First-principles data

Pd$_{4}$NiAl$_{5}$ (P4/mmm), iron dopant on an aluminum site (Fe$_\text{Al}$) (site 1 of 3), sublattice concentration 1/20
functional: r2SCAN meta-GGA
substitutional energy: 1.63 eV

(0 1 0)-oriented Ag$_{2}$GeS$_{2}$Te surface (Imm2), 17.8 Å thick
functional: HISS
calculated smallest direct gap: 1.460 eV

(1 0 0)-oriented V$_{3}$Ru$_{5}$ surface (Pbam), 13.0 Å thick
functional: r2SCAN+SOC
surface energy σ: 3.19 J/m2

Hf$_{2}$CuAs$_{4}$ (P$\bar{4}$m2)
functional: HSE06 hybrid DFT
near-Fermi-level density of states (DOS, window half-width ≈ 0.4 eV): 0.165 states/eV per atom

In$_{6}$AlPSb$_{6}$ (P1), lead dopant on an indium site (Pb$_\text{In}$) (site 3 of 3), sublattice concentration 1/12
functional: HSE06 hybrid DFT
remark: doubtful: it includes the strain energy of another functional's geometry
substitutional energy: 1.28 eV

D024 TiPd3 (P63/mmc), Mn substituting for Ti (site 2 of 2), 1 in 12
functional: r2SCAN meta-GGA
substitutional energy: 0.39 eV

rock-salt AgCl (Fm-3m), (001) surface, 13.6 Å film
functional: GGA-PBEsol
surface energy σ: 0.20 J/m2

Sn$_{4}$GeTe$_{5}$ (C2/m), neutral antisite tin on the tellurium sublattice (Sn$_\text{Te}$) (site 1 of 3), periodic cell with 30 atoms
functional: r2SCAN meta-GGA
average outward displacement of the defect's nearest neighbors: -0.155 Å
maximum host-atom displacement: 0.160 Å